{"formula": "ZrPt3S4Se4", "sg": "P3m1, No. 156", "case": "P = 1 GPa", "xc": "GFN1-xTB (tight binding)", "remark": "doubtful: it relaxed to a cell whose proportions differ from the given one's by over 8%", "volume [Å³ per atom]": 18.3}
{"formula": "Heusler Co2MnGa", "sg": "Fm-3m, No. 225", "case": "(001) biaxial strain, ε = +3.6%", "experiment": "unstrained Co2MnGa (L21, Fm-3m): ordered moment 3 μB (for Mn)", "xc": "DFT-r2SCAN", "density of states within about 0.2 eV of the Fermi level [states/eV per atom]": 0.697, "mean Fermi velocity [10⁵ m/s]": 2.208, "spin polarisation near the Fermi level [%]": 9.48, "largest spin moment on one atom [μB]": 2.908}